Simulation summary

Q: What does DD-PBE0 on HSE06 geometries give for La on Hf's site next to N on O's site in monoclinic HfO2 [P21/c] (charge -1, spin 1/2, on the O site with 4 Hf at a mean 2.20 Å, about C1 symmetry, nucleus: Hf with 6 O at 2.04 to 2.32 Å and 1 N at 2.17 Å, 2.17 Å from the atom with the most spin) (remark: this charge is never the stable one; the isotropic part lacks core polarization)?
A: The ¹⁷⁷Hf isotropic hyperfine parameter a_iso is -19.3 MHz and the axial part (A∥ − A_iso)/2 of the ¹⁷⁷Hf hyperfine tensor is -0.89 MHz.

Task: estimate the PBEsol on HSE06 geometries result for Si-site Al next to Si-site Al (Al_Si–Al_Si) in hafnon (hafnium orthosilicate) (charge -1, spin 1/2, about Cs symmetry, nucleus: Hf with 8 O at 2.09 to 2.33 Å, 2.33 Å from the atom with the most spin) (remark: this charge is never the stable one; the isotropic part lacks core polarization).
Answer: ¹⁷⁷Hf isotropic hyperfine parameter a_iso -7.56 MHz and axial part (A∥ − A_iso)/2 of the ¹⁷⁷Hf hyperfine tensor -0.34 MHz

Task: estimate the hybrid DFT (HSE06) result for Hf-site Co (Co_Hf) in ordered Hf₀.₅Zr₀.₅O₂ [Pc, monoclinic] (polar orthorhombic phase, Hf and Zr in alternate (001) planes, charge -3, spin 1, about C1 symmetry, nucleus: Hf with 8 O at 2.03 to 2.88 Å, 4.7 Å from the atom with the most spin) (remark: hardly checked against measurements for such a metal; the isotropic part lacks core polarization).
Answer: ¹⁷⁷Hf isotropic hyperfine parameter a_iso -0.71 MHz and axial part (A∥ − A_iso)/2 of the ¹⁷⁷Hf hyperfine tensor 0.04 MHz